compound	symmetry	case	method	refractive index at λ = 589 nm from the Bethe–Salpeter equation	experiment
t-HfO2	-	ε_biax = -1.5% in the (110) plane	HSE06+BSE	2.265	unstrained HfO2 (phase not stated): refractive index = 1.95 (infrared)
ZnCa4O5	I4, No. 79	-	HSE06+BSE	1.992	-
cubic TaKO3	-	+1.2% shear, axes [001] and [110]	HSE06+BSE	2.348	unstrained TaKO3 (cubic, Pm-3m): refractive index = 2.24 (single crystal, at 623 nm)
MgBaS2	Cmcm, No. 63	-	G0W0+BSE	2.258	-